DFT results

| Compound | Space group | Functional | Result |
|---|---|---|---|
| tetragonal Ag2Y5Sb | I4/mcm | r²SCAN | mean Bader basin volume (Y) 19.8 Å³; mean Bader basin volume (Ag) 34.4 Å³; mean Bader basin volume (Sb) 44.1 Å³ |
| cubic NaPF6 | Fm-3m | r²SCAN | mean Bader basin volume (Na) 8.2 Å³; mean Bader basin volume (P) 2.1 Å³; mean Bader basin volume (F) 15.4 Å³ |
| monoclinic AuPd3Ca6 | P21/m | r²SCAN | mean Bader basin volume (Ca) 17.2 Å³; mean Bader basin volume (Pd) 43.6 Å³; mean Bader basin volume (Au) 41.4 Å³ |
| hexagonal AlZr4PN2 | P-6m2 | r²SCAN | mean Bader basin volume (Zr) 13.8 Å³; mean Bader basin volume (Al) 25.1 Å³; mean Bader basin volume (P) 20.9 Å³; mean Bader basin volume (N) 12.9 Å³ |
| orthorhombic Pa2BaF11 | Ibam | r²SCAN | mean Bader basin volume (Ba) 24.5 Å³; mean Bader basin volume (Pa) 16.3 Å³; mean Bader basin volume (F) 16.8 Å³ |
| orthorhombic Pd2SrAs | Pnma | r²SCAN | mean Bader basin volume (Sr) 17.7 Å³; mean Bader basin volume (Pd) 21.1 Å³; mean Bader basin volume (As) 20.1 Å³ |
| rhombohedral AuPt2PdSc4 | R-3m | r²SCAN | mean Bader basin volume (Sc) 10.5 Å³; mean Bader basin volume (Pd) 22.8 Å³; mean Bader basin volume (Pt) 27.3 Å³; mean Bader basin volume (Au) 25.9 Å³ |
| orthorhombic Sn5La | Immm | r²SCAN | mean Bader basin volume (La) 24.9 Å³; mean Bader basin volume (Sn) 29.1 Å³ |
| Ba3CaPb2O6 | P-3m1 | r²SCAN | mean Bader basin volume (Ba) 25.1 Å³; mean Bader basin volume (Ca) 11.0 Å³; mean Bader basin volume (Pb) 26.8 Å³; mean Bader basin volume (O) 15.8 Å³ |
| filled beta-Mn-type Pd2Mo3N | - | r²SCAN | mean Bader basin volume (Mo) 13.2 Å³; mean Bader basin volume (Pd) 15.5 Å³; mean Bader basin volume (N) 8.8 Å³ |
| ScIrSi | P-62m | r²SCAN | mean Bader basin volume (Sc) 10.0 Å³; mean Bader basin volume (Ir) 21.9 Å³; mean Bader basin volume (Si) 15.0 Å³ |
| monoclinic RhNb2Si2 | C2/m | r²SCAN | mean Bader basin volume (Nb) 14.7 Å³; mean Bader basin volume (Rh) 17.8 Å³; mean Bader basin volume (Si) 14.2 Å³ |
| tetragonal SnSc2Te | I41/amd | r2SCAN+rVV10 | mean Bader basin volume (Sc) 12.6 Å³; mean Bader basin volume (Sn) 38.4 Å³; mean Bader basin volume (Te) 37.7 Å³ |
| tetragonal AuMoV2 | P4/nmm | r²SCAN | mean Bader basin volume (V) 11.2 Å³; mean Bader basin volume (Mo) 17.9 Å³; mean Bader basin volume (Au) 19.3 Å³ |
| VO2(B) | - | r2SCAN+U | mean Bader basin volume (V) 7.1 Å³; mean Bader basin volume (O) 13.3 Å³ |
| orthorhombic CrLa2BaO5 | Immm | r2SCAN+U | mean Bader basin volume (Ba) 25.1 Å³; mean Bader basin volume (La) 18.4 Å³; mean Bader basin volume (Cr) 9.7 Å³; mean Bader basin volume (O) 14.3 Å³ |
| rhombohedral GaFeF6 | R-3 | r2SCAN+U | mean Bader basin volume (Fe) 7.2 Å³; mean Bader basin volume (Ga) 6.4 Å³; mean Bader basin volume (F) 13.8 Å³ |
| tetragonal ordered Tl2Te0.5Se2.5 | I4/m | r2SCAN+rVV10 | mean Bader basin volume (Tl) 25.9 Å³; mean Bader basin volume (Te) 25.2 Å³; mean Bader basin volume (Se) 28.8 Å³ |
| triclinic C10H12N4O5 | P-1 | r2SCAN+rVV10 | mean Bader basin volume (C) 8.0 Å³; mean Bader basin volume (H) 3.6 Å³; mean Bader basin volume (O) 17.0 Å³; mean Bader basin volume (N) 13.5 Å³ |
| C9H8MnO8 | P-1 | r2SCAN+rVV10 | mean Bader basin volume (Mn) 10.2 Å³; mean Bader basin volume (H) 3.2 Å³; mean Bader basin volume (C) 8.1 Å³; mean Bader basin volume (O) 15.8 Å³ |
| DyCd2 | P6/mmm | r²SCAN | mean Bader basin volume (Dy) 19.5 Å³; mean Bader basin volume (Cd) 26.3 Å³ |
| rhombohedral AgRh2Mg4 | R-3m | r²SCAN | mean Bader basin volume (Mg) 6.6 Å³; mean Bader basin volume (Rh) 36.4 Å³; mean Bader basin volume (Ag) 22.6 Å³ |
| rhombohedral LaAgLi2Br6 | R3 | r2SCAN+rVV10 | mean Bader basin volume (Li) 3.9 Å³; mean Bader basin volume (Ag) 21.2 Å³; mean Bader basin volume (La) 22.1 Å³; mean Bader basin volume (Br) 37.0 Å³ |
| monoclinic HfRb3F7 | Cm | r²SCAN | mean Bader basin volume (Rb) 26.3 Å³; mean Bader basin volume (Hf) 9.7 Å³; mean Bader basin volume (F) 16.4 Å³ |
| tetragonal Bi3SnAg4Sr2 | P-4m2 | r2SCAN+rVV10 | mean Bader basin volume (Sr) 21.6 Å³; mean Bader basin volume (Ag) 24.3 Å³; mean Bader basin volume (Sn) 29.3 Å³; mean Bader basin volume (Bi) 33.7 Å³ |
| tetragonal AlRh5Y2B2 | P4/mbm | r²SCAN | mean Bader basin volume (Y) 12.8 Å³; mean Bader basin volume (Rh) 18.3 Å³; mean Bader basin volume (Al) 8.2 Å³; mean Bader basin volume (B) 8.0 Å³ |
| alpha-Ce2S3 | - | r²SCAN | mean Bader basin volume (Ce) 19.9 Å³; mean Bader basin volume (S) 27.2 Å³ |
| La4PtAu3 | Pmm2 | r²SCAN | mean Bader basin volume (La) 23.2 Å³; mean Bader basin volume (Pt) 30.7 Å³; mean Bader basin volume (Au) 31.1 Å³ |
| triclinic V2TiNa2Se6 | P-1 | r²SCAN | mean Bader basin volume (Na) 9.6 Å³; mean Bader basin volume (Ti) 9.7 Å³; mean Bader basin volume (V) 10.6 Å³; mean Bader basin volume (Se) 32.2 Å³ |
| rhombohedral PuInNa2I6 | R3 | r2SCAN+U | mean Bader basin volume (Na) 10.6 Å³; mean Bader basin volume (In) 33.0 Å³; mean Bader basin volume (Pu) 23.3 Å³; mean Bader basin volume (I) 56.1 Å³ |
| rhombohedral Sn4AuAs3 | R3m | r2SCAN+rVV10 | mean Bader basin volume (Au) 31.1 Å³; mean Bader basin volume (Sn) 28.2 Å³; mean Bader basin volume (As) 32.5 Å³ |
| rhombohedral CdCs4P2 | R-3m | r2SCAN+rVV10 | mean Bader basin volume (Cs) 43.1 Å³; mean Bader basin volume (Cd) 33.5 Å³; mean Bader basin volume (P) 46.1 Å³ |